Calculated properties

3C-gallium phosphide, Cr_{Ga} center by DFT (r2SCAN) -> unpaired electrons (charge +1) 2, unpaired electrons (charge 0) 3, unpaired electrons (charge -1) 4, unpaired electrons (charge -2) 5, local moment on the Cr atom (charge +1, in its PAW sphere) 2.33 μB, local moment on the Cr atom (charge 0, in its PAW sphere) 2.75 μB